DFT results

We ran r2SCAN-D4//ωB97X-D3(BJ) on the gas-phase dissociative ionization e⁻ + Ni(iPr-amd) → Ni + iPr-amd⁺ (rearranged) + 2 e⁻ (iPr-amd: N,N'-diisopropylacetamidinato) (remark: not checked against measurements; an electronic state is unsure) and found that its thermochemical threshold at 0 K is 8.89 eV.